shorted metal-ferroelectric-metal structure of Pca2_1 Hf0.5Zr0.5O2(001) with Cr(110) as top and bottom electrodes, 8 cation planes thick, ordered alloy, bcc Cr strained to fit the film, abrupt single-domain model, polarization counted from cubic fluorite, polarized from bottom to top, with one O moved from the film's outermost layer into the electrode at the top interface, one per 79 Å², neutral cell, planes counted from the interface that the polarization points away from by r²SCAN+rVV10 (remark: not checked against measurements; the electrode is strained by up to 5.4%) → out-of-plane polar displacement of cations relative to anions in cation layer 2 0.28 angstrom, out-of-plane polar displacement of cations relative to anions in cation layer 3 0.30 angstrom, out-of-plane polar displacement of cations relative to anions in cation layer 4 0.30 angstrom, out-of-plane polar displacement of cations relative to anions in cation layer 5 0.30 angstrom, out-of-plane polar displacement of cations relative to anions in cation layer 6 0.31 angstrom, out-of-plane polar displacement of cations relative to anions in cation layer 7 0.32 angstrom
(001)-oriented polar orthorhombic Hf0.5Zr0.5O2 (space group Pca2_1) between short-circuited titanium-terminated TiN(111) electrodes, 8 cation planes thick, ordered alloy, rock-salt TiN strained to fit the film, abrupt single-domain model, polarization counted from cubic fluorite, with Hf in place of all the outermost cations at its top interface, polarized away from the top interface, planes counted from the interface that the polarization points away from by r²SCAN+rVV10 (remark: not checked against measurements; the film became distorted at an interface) → out-of-plane polar displacement of cations relative to anions in cation layer 2 0.26 angstrom, out-of-plane polar displacement of cations relative to anions in cation layer 3 0.27 angstrom, out-of-plane polar displacement of cations relative to anions in cation layer 4 0.27 angstrom, out-of-plane polar displacement of cations relative to anions in cation layer 5 0.27 angstrom, out-of-plane polar displacement of cations relative to anions in cation layer 6 0.27 angstrom, out-of-plane polar displacement of cations relative to anions in cation layer 7 0.18 angstrom
shorted metal-ferroelectric-metal structure of Pca2_1 HfO2(001) with W(110) as top and bottom electrodes, 8 cation planes thick, bcc W strained to fit the film, abrupt single-domain model, polarization counted from cubic fluorite, with 1/2 O added and 1/2 H added for each outermost cation at its top interface, polarized toward the top interface, planes counted from the interface that the polarization points away from by r²SCAN+rVV10 (remark: not checked against measurements) → out-of-plane polar displacement of cations relative to anions in cation layer 2 0.28 angstrom, out-of-plane polar displacement of cations relative to anions in cation layer 3 0.29 angstrom, out-of-plane polar displacement of cations relative to anions in cation layer 4 0.30 angstrom, out-of-plane polar displacement of cations relative to anions in cation layer 5 0.30 angstrom, out-of-plane polar displacement of cations relative to anions in cation layer 6 0.30 angstrom, out-of-plane polar displacement of cations relative to anions in cation layer 7 0.30 angstrom
ferroelectric orthorhombic (Pca2_1) HfO2(001) sandwiched between NiSi2(110) electrodes under short-circuit conditions, 8 cation planes thick, fluorite-type NiSi2 strained to fit the film, abrupt single-domain model, polarization counted from cubic fluorite, polarized from bottom to top, with one O moved from the film's outermost layer into the electrode at the bottom interface, one per 79 Å², neutral cell, planes counted from the interface that the polarization points away from by r²SCAN+rVV10 (remark: not checked against measurements) → out-of-plane polar displacement of cations relative to anions in cation layer 2 0.33 angstrom, out-of-plane polar displacement of cations relative to anions in cation layer 3 0.34 angstrom, out-of-plane polar displacement of cations relative to anions in cation layer 4 0.35 angstrom, out-of-plane polar displacement of cations relative to anions in cation layer 5 0.36 angstrom, out-of-plane polar displacement of cations relative to anions in cation layer 6 0.36 angstrom, out-of-plane polar displacement of cations relative to anions in cation layer 7 0.37 angstrom